DFT results

BaLaSe2F [P4/nmm]
functional: r²SCAN+rVV10
nearest-neighbour bond length d(Ba–F): 2.64 angstrom
nearest-neighbour bond length d(La–Se): 2.72 angstrom

CoNi2B [Cmcm, #63]
functional: DFT (r2SCAN)
nearest-neighbour bond length d(Ni–B): 2.02 angstrom
nearest-neighbour bond length d(Co–B): 2.07 angstrom

Sr2PdCu3Ge4 [P-4m2, #115]
functional: DFT (r2SCAN)
nearest-neighbour bond length d(Cu–Ge): 2.50 angstrom
nearest-neighbour bond length d(Pd–Ge): 2.51 angstrom
nearest-neighbour bond length d(Sr–Cu): 3.29 angstrom

Cs2Pr2NpSe6 [C2/m, #12]
functional: r²SCAN+rVV10
nearest-neighbour bond length d(Np–Se): 2.84 angstrom
nearest-neighbour bond length d(Pr–Se): 2.98 angstrom
nearest-neighbour bond length d(Cs–Se): 3.60 angstrom

Ta3Nb2Ir [Cmmm, #65]
functional: DFT (r2SCAN)
nearest-neighbour bond length d(Ta–Ir): 2.80 angstrom
nearest-neighbour bond length d(Ta–Nb): 2.80 angstrom

MgMnRhPt [F-43m, #216]
functional: DFT (r2SCAN)
nearest-neighbour bond length d(Mg–Pt): 2.67 angstrom
nearest-neighbour bond length d(Mg–Rh): 2.67 angstrom
nearest-neighbour bond length d(Mn–Rh): 2.67 angstrom

MgNi2Cl6 [C2/m]
functional: r²SCAN+U+rVV10
nearest-neighbour bond length d(Ni–Cl): 2.40 angstrom
nearest-neighbour bond length d(Mg–Cl): 2.47 angstrom

C14H10IN [Cc, #9]
functional: r²SCAN+rVV10
nearest-neighbour bond length d(C–H): 1.08 angstrom
nearest-neighbour C–C distance: 1.37 angstrom
nearest-neighbour bond length d(C–N): 1.39 angstrom
nearest-neighbour bond length d(C–I): 2.07 angstrom